DFT results

orthorhombic TiPtSi in No. 62
functional: DFT (r2SCAN)
volume: 14.8 Å³ per atom

rhombohedral PbMgO3 in No. 161
functional: DFT (r2SCAN)
net magnetic moment: 0.00 μB per atom

monoclinic V(BF4)2 in No. 12
functional: r2SCAN+U+rVV10
density: 2.96 g/cm³
energy above competing phases: 37 meV/atom

monoclinic CaMgF4 in No. 15
functional: DFT (r2SCAN)
net magnetic moment: 0.00 μB per atom